Calculated properties

Crystal  System  Method  Remark  Core-level Mo 3d5/2 binding energy (from the Fermi level, calibrated to one measured line) [eV]  Core-level Mo 3d5/2 binding-energy shift (relative to the substrate's own line) [eV]  Initial-state part of the Mo 3d5/2 shift (relative to the substrate's own line) [eV]  Final-state (screening) part of the Mo 3d5/2 shift (relative to the substrate's own line) [eV]
half-monolayer (2×1) phase of O in triply coordinated sites on Mo(110)  surface Mo atom (bonded to O and 10 Mo, and to S of the adsorbate; 1.1 Å below the adsorbate-free surface's top heavy atom) beside reacted BuSH (split into C4H9S (on Mo) and H (on Mo)), 0.89 nm⁻² coverage  r2SCAN ΔSCF on r2SCAN+rVV10 geometries  its lab check passed, but had no case like this; other products may be lower  228.12  0.22  0.33  -0.11